Calculated properties

| Compound | Space group | Theory | Electronic part of the relative permittivity at the r²SCAN level |
|---|---|---|---|
| 6H hexagonal perovskite Ba3SrTa2O9 | - | r²SCAN | 3.73 |
| NaIO2F2 | Cmcm | r²SCAN | 2.60 |
| Li3La3W2O12 | P1 | r²SCAN | 4.36 |
| CdZn(SCN)4 | I-4 | r²SCAN | 3.18 |
| YZnON | P3m1 | r²SCAN | 5.43 |
| H-LaBO3 | P21/m | r²SCAN | 3.48 |
| CsSi4(SeH)3Se7 | P1 | r²SCAN | 4.15 |
| CsNbWO6 | Cc | r²SCAN | 4.61 |
| CsCuS | Cmcm | r²SCAN | 3.79 |
| Ac2O2Te | I4/mmm | r²SCAN | 5.64 |
| brannerite-type ZnV2O6 | - | r²SCAN | 5.63 |
| Rb2S3 | Cmc21 | r²SCAN | 3.66 |